DFT results

| compound | functional | remark | migration barrier of the Ir interstitial or interstitialcy (along [1-30]) [eV] |
|---|---|---|---|
| Ir migration along the Σ5 (310)[001] symmetric tilt grain boundary in fcc Rh | PBEsol | the same calculation in r2SCAN missed its lab check; may depend on the cell's width | 0.48 |